DFT results

With DFT-PBEsol, we obtain for orthorhombic Pb4Au [Ccce] (+3.6% shear strain between [100] and [001]) a DOS near E_F (about ±0.2 eV) of 0.498 states/eV per atom and a stress in shear of 0.531 GPa.
Calculations on monoclinic zirconium triselenide (ZrSe3) [P2_1/m] (+0.75% uniaxial strain along [100]) with GFN1-xTB (tight binding) yield an elastic strain energy of 0.159 meV per atom and a uniaxial stress (tension positive) of 0.973 GPa.